First-principles data

Q: What does rev-vdW-DF2 give for the reaction Ru(C2H5)Cp(CO)2* → Ru(cyclo[CCHCHCHCH])(C2H5)(CO)2* + H* on Ru(0001)?
A: The breaking C-H bond distance at the TS is 1.46 angstrom, the rigid-slab imaginary frequency at the first-order saddle point, given as a positive number is 763 cm⁻¹, the net adsorbate charge at the transition state from Bader analysis is -1.05 e and the zero-point energy correction to the forward activation energy is -0.19 eV.

Task: estimate the rev-vdW-DF2 result for CH3CHCH2(ads) → CH2CHCH2(ads) + H(ads) on the Mo(321) surface.
Answer: breaking C-H bond distance at the TS 1.48 angstrom, rigid-slab imaginary frequency at the first-order saddle point, given as a positive number 831 cm⁻¹, net adsorbate charge at the transition state from Bader analysis -0.67 e and zero-point energy correction to the forward activation energy -0.10 eV